| crystal | space group | case | theory | remark | half the trace of the surface stress tensor (tensile positive) [N/m] |
|---|---|---|---|---|---|
| Ge1 La1 Sc1 | I4/mmm | (103) surface plane, terminated by half a plane of Sc over Ge | r2SCAN | - | 0.7 |
| La2 O1 Se2 | Pnma | (100) surface plane, terminated by Se over La | r2SCAN+rVV10 | - | 0.1 |
| Bi1 O6 Sr3 | P21/c | (11-3) surface plane, terminated by O over 2 O | r2SCAN | - | 0.8 |
| Ce1 K1 S2 | R-3m | (10-14) surface plane, terminated by S over KCe | r2SCAN+rVV10 | - | 0.5 |
| Co4Ga3Ge | P4/mmm | (110) surface, ending in Co4Ga3Ge over Co4Ga3Ge | r2SCAN | - | 3.8 |
| B3 V1 | R-3m | (0001) surface plane, terminated by B over B and V | r2SCAN | - | 0.5 |
| ordered Sr0.5Ca0.5CuAs | P-3m1 | (10-11) surface plane, terminated by half a plane of Ca over Cu | r2SCAN | - | -0.1 |
| La3 Mg4 Zn4 | Immm | (121) surface plane, terminated by Mg over Zn | r2SCAN | - | 0.7 |
| Dy2 Ge2 Mg1 | P4/mbm | (100) surface plane, terminated by half a plane of Mg over Ge | r2SCAN | - | 0.7 |
| AlTa2O6 | P42/mnm | (100) surface, ending in O over 2 O | r2SCAN | - | 1.0 |
| C2H3KS3 | P21/c | (101) surface plane, terminated by H over H (out of CH), CH (out of KCHS), S, S, KS (out of KCHS), C (out of CH) and H | r2SCAN+rVV10 | - | 0.1 |
| Heusler Co2NbSn | - | (111) surface plane, terminated by half a plane of Sn over Co | r2SCAN | - | 3.1 |
| Ag2 Cd1 Se2 Si1 Te2 | C2 | (100) surface plane, terminated by half a plane of Ag over Te | r2SCAN+rVV10 | - | 0.2 |
| Ca1 Sn1 | Cmcm | (010) surface plane, terminated by Ca over Sn | r2SCAN | - | 0.5 |
| La1 O1 S1 | Cmce | (100) surface plane, terminated by half a plane of S over La | r2SCAN | - | 0.7 |
| As4 La2 Rh3 Ru1 | P-4m2 | (112) surface plane, terminated by RhAs over La2RuRhAs2 | r2SCAN | - | 1.8 |
| Dy2Cu(SO4)2(TeO3)2 | P-1 | (011) surface, ending in half a plane of O over half a plane of S2O2, O, half a plane of O and Dy | r2SCAN | 4f levels left out | 0.5 |
| Mn3Au11 | C2/m | (20-1) surface, ending in half a plane of Au over half a plane of Au, half a plane of Au, Au, Au and Mn | r2SCAN | - | 1.4 |
| Ge1 N1 V3 | Cmcm | (010) surface plane, terminated by Ge over 2 V | r2SCAN | - | 1.6 |
| Cu2 Hg1 Se4 Sn1 | Pmn21 | (010) surface plane, terminated by 2 Se over 2 Cu | r2SCAN+rVV10 | - | 0.1 |
| Ag1 Ge1 Nb1 O5 | C2/c | (100) surface plane, terminated by O over O and AgGeNbO | r2SCAN | - | 0.1 |
| Ca1 Cu2 P2 | I4/mmm | (103) surface plane, terminated by Cu over P | r2SCAN | - | 2.1 |
| Gd1 Te2 Tl1 | R-3m | (10-17) surface plane, terminated by half a plane of Tl over Te | r2SCAN+rVV10 | - | 0.2 |
| C3 Ti3 V1 | Cmcm | (010) surface plane, terminated by Ti over Ti2C3 | r2SCAN | - | 3.0 |
| Cs2MoS4 | Pnma | (001) surface, ending in Cs over 2 S | r2SCAN+rVV10 | - | 0.1 |
| C15 CaAl2 | - | (111) surface plane, terminated by half a plane of Al over Ca | r2SCAN | - | 1.2 |
| Ge4 La3 Ni4 | Immm | (107) surface plane, terminated by Ni over Ni and 2 Ge | r2SCAN | - | 0.5 |
| D023 titanium trialuminide | - | (114) surface plane, terminated by TiAl3 over TiAl3 | r2SCAN | - | 2.3 |
| Ag2 F5 Rh1 | Cmcm | (001) surface plane, terminated by AgF2 over RhF | r2SCAN | - | 0.6 |
| CaNiAl9 | P63/mmc | (10-11) surface, ending in Al over Al and 4 Al | r2SCAN | - | 1.6 |
| hexagonal iron monogermanide | P6/mmm | (10-10) surface plane, terminated by half a plane of FeGe over Ge | r2SCAN | - | 1.3 |
| LuWO4Cl | P-1 | (111) surface, ending in LuO over OCl | r2SCAN | - | -0.1 |